DFT results

reaction Co(Cp)* → Co* + (Cp)* on Co/Si-terminated CoSi(100)
functional: harmonic transition-state theory on optB88-vdW//rev-vdW-DF2
remark: the same calculation in rev-vdW-DF2 missed its lab check on barriers; a much lower path may exist; DFT didn't follow the whole path
log10 of the forward rate constant in s⁻¹ (200 °C): -8.8
log10 of the forward rate constant in s⁻¹ (300 °C): -4.9
log10 of the forward rate constant in s⁻¹ (400 °C): -2.2
log10 of the backward rate constant in s⁻¹ (300 °C, per site at unit coverages): 8.5